First-principles data

compound	symmetry	method	remark	formation energy referenced to the Immm phases of K2PtSe2 and K2PtS2 [meV per atom]
K4Pt2Se3S	C2, No. 5	HISS	doubtful: it includes the strain energy of another functional's geometry	4.893